Compound  Symmetry  System  Method  Remark  Result
RuAl  Pm-3m  antisite disorder, long-range order parameter 0.75, where 1 is ordered and 0 random, begun with parallel moments  PBEsol  -  DOS at EF 0.53 states/(eV atom); energy per atom relative to the perfect crystal 0.127 eV/atom
cubic Al₃Sc  Pm3̄m  randomly distributed Hf_Sc substitutional defects, 2.9 defects per 100 lattice sites, i.e. 12% of the Sc sublattice  r2SCAN on PBEsol geometries  -  DOS at EF 0.29 states/(eV atom)
cubic Ni  Fm3̄m  self-supporting film (orientation (111), thickness 1.2 nm), number of atomic layers N = 6  RPBE on rescaled PBEsol geometries  -  DOS at EF 1.77 states/(eV atom)
hexagonal Sc₂Al  P6₃/mmc  Sc lattice sites left vacant at random, 5.9 defects per 100 lattice sites, i.e. 9% of the Sc sublattice  PBEsol  many defects may have changed form on relaxing  DOS at EF 1.0 states/(eV atom)
cubic NiAl  Pm3̄m  randomly distributed Sb_Al substitutional defects, 11.8 defects per 100 lattice sites, i.e. 24% of the Al sublattice  PBEsol  a cell changed shape, which a film might not allow  DOS at EF 0.36 states/(eV atom)
Cu  Fm-3m  randomly placed Ta atoms on Cu sites, 5.8 per 100 lattice sites  PBEsol  -  DOS at EF 0.39 states/(eV atom)
trigonal Ni₂Al₃  P3̄m1  freestanding nanowire (growth direction [21̄1̄0], diameter 0.85 nm), 17 atoms/cell, cell formula Al₁₀Ni₇  r2SCAN  -  DOS at EF 0.590 states/(eV atom)
Ru₃₅Ta₆₅ in amorphous form  -  structure obtained by quenching the liquid  PBEsol  a learned potential made the glass  DOS at EF 0.84 states/(eV atom)